| Compound | Case | Functional | Remark | Result |
|---|---|---|---|---|
| V_O near the a-Al₂O₃/a-InGa₃Zn₂O₈ interface | 2.8 Å from interface 2 in a-InGa₃Zn₂O₈, coordinated by 3 Ga and 1 Zn | TASK | one site in one model; the glass itself may hold the carrier; a lower structure may be missing; the same calculation in HSE06 missed its lab check | trap energy E_T − E_V for the +2/0 transition, with respect to the a-InGa₃Zn₂O₈ valence band 2.30 eV |
| V_O + 2 H near the a-HfO₂/a-InGa₃Zn₂O₈ interface | 1.4 Å into the a-InGa₃Zn₂O₈ from interface 1 | HSE06 hybrid DFT | one site in one model; one charge is only metastable; the glass itself may hold the carrier; the passivant doesn't stay bonded at the defect; includes a wider rearrangement of the stack; this method missed its lab check | trap energy E_T − E_V for the +4/+2 transition, with respect to the a-InGa₃Zn₂O₈ valence band 3.21 eV |